DFT results

r2SCAN+rVV10 run on (0001) surface of ruthenium with every fcc hollow occupied by one hydrogen atom, surface Ru atom (bonded to 2 H and 9 Ru, and to C of the adsorbate; 0.2 Å above the adsorbate-free surface's top heavy atom) beside reacted hexafluorobutadiene (turned into C4HF6 (with H from the slab, on Ru)), areal coverage of 0.99 per square nanometer (remark: other products may be lower) finished: shortest bond length Ru-H = 1.78 Å, longest bond length Ru-H = 1.80 Å, shortest bond length Ru-Ru = 2.62 Å, longest bond length Ru-Ru = 2.81 Å, bond length Ru-C (to the adsorbate) = 2.25 Å
DD-PBE0 on HSE06 geometries run on baddeleyite (ZrO₂), Sb(Zr), charge state 0, total spin 1/2, approximate point group C1 (remark: this charge is never the stable one) finished: net spin on all the O atoms = 0.61 electrons, net spin on all the Sb atoms = 0.33 electrons, net spin on all the Zr atoms = 0.06 electrons